Compound, Space group, Case, Functional, Result
tetragonal GaCu2Ca3, "P4/mmm, #123", -, r2SCAN, lowest ω_opt(Γ) (< 0 if imaginary) 76.40 1/cm
GaB2As3, Imm2, -, PBEsol, "lowest ω_opt(Γ) (< 0 if imaginary) 97.76 1/cm; κl,avg (300 K) 66.07 W m⁻¹ K⁻¹; directionally averaged lattice thermal conductivity at 300 K without isotope scattering 68.49 W m⁻¹ K⁻¹"
tetragonal SrCs2F4, "I4/mmm, #139", -, r2SCAN, lowest ω_opt(Γ) (< 0 if imaginary) 34.87 1/cm; mean high-frequency relative permittivity 2.159; direction-averaged n(0) 1.469; birefringence n∥ − n⊥ relative to the optic axis 0.014
tetragonal ordered CdS0.6Se0.4, "I-4m2, #119", -, r2SCAN, lowest ω_opt(Γ) (< 0 if imaginary) 36.15 1/cm
tetragonal Cu2SrSiS4, "I-42m, #121", +3.6% biaxial strain in the (001) plane, SevenNet-0 (machine-learned potential), lowest ω_opt(Γ) (< 0 if imaginary) -39.00 1/cm
hexagonal ZrO, -, +1.8% shear strain between [0001] and [1-100], r2SCAN, lowest ω_opt(Γ) (< 0 if imaginary) 189.7 1/cm
rhombohedral SnCdBr6, "R-3, #148", -, PBEsol, lowest ω_opt(Γ) (< 0 if imaginary) 38.85 1/cm
orthorhombic CoMn, "Pmma, #51", -, PET-OMat-S (machine-learned potential), lowest ω_opt(Γ) (< 0 if imaginary) 161.6 1/cm
tetragonal CuZr4Mg, "P4/mmm, #123", -, PBEsol, lowest ω_opt(Γ) (< 0 if imaginary) 71.27 1/cm; phonon-limited basal-plane resistivity at 300 K 52.97 μΩ-cm; phonon contribution to the c-axis resistivity at 300 K 98.51 μΩ-cm; λ 0.504; electronic mean free path ℓ at 300 K 4.230 nm
In2O3, C2/m, -, HSE06, lowest ω_opt(Γ) (< 0 if imaginary) 59.41 1/cm
tetragonal Al3P2As, "I-4m2, #119", -, Hartree-Fock, lowest ω_opt(Γ) (< 0 if imaginary) 140.4 1/cm
orthorhombic Ta2ZrC, "Cmmm, #65", +1% biaxial strain in the (001) plane, PBEsol, lowest ω_opt(Γ) (< 0 if imaginary) 111.7 1/cm
Sc2SbSe, P4/mmm, -, r2SCAN, lowest ω_opt(Γ) (< 0 if imaginary) 73.56 1/cm
rhombohedral Al5N2P2As, "R3m, #160", -1% uniaxial strain along [1-100], PBEsol, lowest ω_opt(Γ) (< 0 if imaginary) 49.29 1/cm
orthorhombic ordered MgS0.2Se0.8, "Immm, #71", -, r2SCAN, lowest ω_opt(Γ) (< 0 if imaginary) 95.36 1/cm; mean high-frequency relative permittivity 5.584; direction-averaged n(0) 2.363
Cs4TlF5, I4, -, PBEsol, lowest ω_opt(Γ) (< 0 if imaginary) 29.97 1/cm; mean high-frequency relative permittivity 2.688; direction-averaged n(0) 1.639; birefringence n∥ − n⊥ relative to the optic axis 0.000